| Crystal | System | Functional | Remark | Maximum Ta–I bond distance in the adsorbate [Å] |
|---|---|---|---|---|
| TaI5* on Al-terminated Al3Ta(110) precovered by CH3* at 7.2 nm⁻² | surface cell area 1.4 nm² | rev-vdW-DF2 | the layer has a lower arrangement that the search missed | 2.72 |